{"compound": "bare α-Al2O3 (0001) substrate", "system": "surface Al atom (bonded to 3 O, and to I of the adsorbate; 0.5 Å above the adsorbate-free surface's top heavy atom) beside reacted HfI4 (split into HfI3 (on Al and O) and I (on Al)), θ = 0.73 nm⁻²", "method": "PBEsol ΔSCF on r²SCAN+rVV10 geometries", "remark": "its lab check passed, but had no case like this; other products may be lower", "Al 2p3/2 binding energy shift relative to the substrate peak [eV]": -0.79}
{"compound": "bare, unpassivated (110) NiAl", "system": "surface Al atom (bonded to 6 Ni and 4 Al, and to O of the adsorbate; 0.1 Å above the adsorbate-free surface's top heavy atom; one of 4 alike) beside reacted O2 (split into 2 × O (on Al and Ni)), θ = 1.08 nm⁻²", "method": "PBEsol ΔSCF on r²SCAN+rVV10 geometries", "remark": "its lab check passed, but had no case like this; other products may be lower", "Al 2p3/2 binding energy shift relative to the substrate peak [eV]": 0.28}
{"compound": "bare RuAl(110)", "system": "surface Al atom (bonded to 6 Ru and 2 Al, and to O of the adsorbate; 0.1 Å above the adsorbate-free surface's top heavy atom) beside intact adsorbed HCOOH, coverage 1.00 per nm²", "method": "PBEsol ΔSCF on r²SCAN+rVV10 geometries", "remark": "its lab check passed, but had no case like this; at best metastable, as a reacted form is lower", "Al 2p3/2 binding energy shift relative to the substrate peak [eV]": 0.65}
{"compound": "AlN(0001), with NH2 on three in four of the top Al atoms and NH3 on the rest", "system": "Al atom (bonded to 3 Cl, and to 3 N of the surface) of intact adsorbed AlCl3, coverage 1.00 per nm²", "method": "HSE06 ΔSCF on r²SCAN+rVV10 geometries", "remark": "its lab check passed, but had no case like this; the slab has an unscreened polarization field; the slab's own field lowers the top's lines by roughly 0.55 eV against the substrate's", "Al 2p3/2 binding energy shift relative to the substrate peak [eV]": 0.19}